Task: estimate the HISS result for C_i near the a-HfO<sub>2</sub>/a-InGaZn<sub>4</sub>O<sub>7</sub> interface (1.1 Å into the amorphous InGaZn4O7 from interface 2, bonded to 3 O at charge +4, bonded to 1 In + 2 O at charge 0) (remark: one site in one model; a metastable level in HSE06; the glass itself may hold the carrier; its depth differs with its charge; the same calculation in HSE06 missed its lab check).
Answer: +3/+2 CTL referenced to the VBM of amorphous InGaZn<sub>4</sub>O<sub>7</sub> 2.61 eV